Calculated properties

monoclinic CdSbO$_2$F (P2$_1$/m, No. 11), (100) in-plane biaxial strain of +1%, no out-of-plane cell relaxation by r2SCAN+D3(BJ) (remark: without LO-TO splitting) → highest Γ-point phonon frequency 668 cm-1
tetragonal VFe$_2$Cu (I$\bar{4}$m2, No. 119) by DFT (PBEsol) (remark: doubtful) → frequency of the lowest Γ-point optical mode (negative values denote imaginary frequencies) 193.7 cm-1
hexagonal HfZrTiN$_3$ (P6$_3$mc, No. 186) by optB88-vdW (remark: doubtful: it includes the strain energy of another functional's geometry) → formation energy per atom -1.93 eV/atom
tetragonal V$_3$TaRu$_2$ (P4/mmm, No. 123) by hybrid DFT (HSE06) → calculated energy band gap 0.00 eV
monoclinic CuCdAlS$_3$ (Cm, No. 8), ε$_{biax}$ = +1% in the (001) plane by PBEsol+U → calculated energy band gap 1.23 eV
KAgF2 (R-3m) by RPA@r2SCAN → formation energy per atom -1.93 eV/atom
rhombohedral RuAgBi$_2$O$_6$ (R3, No. 146) by SevenNet-l3i5 (machine-learned potential) (remark: without LO-TO splitting) → highest Γ-point phonon frequency 532 cm-1
orthorhombic Pt$_5$Ni (Amm2, No. 38) by DFT (LDA) → net magnetization 0.23 Bohr magnetons per atom
trigonal HfZr$_3$S$_3$Se$_5$ (P3m1, No. 156) by r2SCAN+D3(BJ) → CBM effective mass 0.57 m0
ScSeO (Cmce) by r2SCAN+D3(BJ)-ATM → formation energy per atom -2.57 eV/atom
tetragonal FePtNi (I4mm, No. 107) by DFT (r2SCAN) → C12 129.7 GPa, C13 190.9 GPa, C33 266.5 GPa, C44 110.9 GPa, highest spin magnetic moment among all atomic sites 3.213 Bohr magnetons, ν$_H$ 0.343
rhombohedral GeTiO$_3$ (R$\bar{3}$, No. 148) by TPSS → calculated minimum direct band gap 1.533 eV
monoclinic Sc$_3$Hf$_2$ZrIr$_6$ (C2/m, No. 12) by DFT (PBEsol) → formation energy per atom -0.93 eV/atom
SnMoO4 (I41md) by PBEsol+SOC (remark: not the ground state) → near-Fermi-level density of states (DOS, window half-width ≈ 0.4 eV) 0.263 states/eV per atom, highest spin magnetic moment among all atomic sites 1.629 Bohr magnetons, maximum absolute m$_{orb}$ over all atomic sites 0.062 Bohr magnetons
cubic PdGa$_2$ (Fm$\bar{3}$m, No. 225) by DFT (r2SCAN) → C44 20.50 GPa, ν$_H$ 0.430, longitudinal wave velocity of the polycrystalline aggregate 4.113 km/s, polycrystalline transverse sound velocity 1.444 km/s, Θ$_D$ (elastic) 189.0 K
monoclinic PbGe$_2$Te$_3$ (Cm, No. 8) by rev-vdW-DF2 → compression modulus 31 GPa
tetragonal LaRu$_2$Ga$_2$B (P4/mmm, No. 123) by SevenNet-l3i5 (machine-learned potential) → C44 37.14 GPa, ν$_H$ 0.319, longitudinal wave velocity of the polycrystalline aggregate 4.830 km/s, polycrystalline transverse sound velocity 2.489 km/s, Θ$_D$ (elastic) 324.6 K
trigonal Mo$_2$Si (P$\bar{3}$1m, No. 162) by PET-OMAD-S (machine-learned potential) (remark: without LO-TO splitting) → highest Γ-point phonon frequency 482 cm-1
hexagonal Ti$_3$Cu$_4$Si$_2$ (P$\bar{6}$2m, No. 189) by hybrid DFT (HSE06) → near-Fermi-level density of states (DOS, window half-width ≈ 0.2 eV) 0.333 states/eV per atom
rhombohedral MgHgS$_2$ (R$\bar{3}$m, No. 166), under 4 GPa by hybrid DFT (HSE06) → calculated energy band gap 2.22 eV
TaTiSi (I4/mmm) by r2SCAN+rVV10 → near-Fermi-level density of states (DOS, window half-width ≈ 0.4 eV) 0.568 states/eV per atom
SrYAgS2Se (Cmcm) by DFT (r2SCAN) → hole conductivity effective mass (directional harmonic mean) 0.600 m0
LaTiNi2 (Amm2), on the lattice of LaScNi2 by DFT (r2SCAN) → nearest-neighbor distance averaged over all atoms 2.493 angstrom, average Ti-site bond length (7 nearest neighbors) 2.787 angstrom
VAu3 (I4/mmm) by DFT (PBEsol) (remark: not the ground state) → frequency of the lowest Γ-point optical mode (negative values denote imaginary frequencies) 93.00 cm-1